First-principles data

With r2SCAN on HSE06 geometries, we obtain for a pair made of a F-on-O substitution and a La-on-Hf substitution in o-HfO₂ [Pca2₁] (charge +1, spin 1/2, on the O site with 3 Hf at a mean 2.10 Å, about C1 symmetry, nucleus: O with 1 O at 2.07 Å and 4 Hf at 2.19 to 2.33 Å, 2.07 Å from the atom with the most spin) (remark: a lower, rearranged state exists; the electron may be partly the host's own; in a test radical the isotropic part was over 25% off the all-electron value) an isotropic ¹⁷O HFCC of -85.6 MHz and an A_dip(¹⁷O) (A∥ = A_iso + 2A_dip) of -62.8 MHz.